First-principles data

Task: estimate the r2SCAN ΔSCF on r2SCAN+rVV10 geometries result for an F atom (bonded to 2 Hf of the surface; F-surface Hf 2.11 to 2.12 Å) of reacted hexafluorobutadiene (split into C4F4 (on Hf and O) and 2 × F (on Hf)) on clean m-HfO2(001) (adsorbed at an areal density of 0.95/nm²) (remark: not checked against measurements; the surface is metastable, as it has a lower form; other products may be lower).
Answer: F 1s CLS relative to the F atom bonded to C in gas-phase C4F6, d(F–C) 1.35 Å -2.98 eV, initial-state part of the F 1s shift (relative to F bonded to C in gaseous C4F6, F-C 1.35 Å) -1.12 eV and final-state (screening) part of the F 1s shift (relative to F bonded to C in gaseous C4F6, F-C 1.35 Å) -1.86 eV

Q: What does RPBE//rev-vdW-DF2 give for the reaction AlH3(N(CH3)3)* → AlH3* + N(CH3)3* on Al-terminated θ-CuAl2(001) precovered with 1.1 iPr-amd per nm² (1.83 nm² cell, iPr-amd: N,N'-diisopropylacetamidinate) (remark: the clean surface's cell may differ in width)?
A: The transition-state destabilization relative to the clean surface, both energies referenced to the gas (positive = less stable) is 0.81 eV.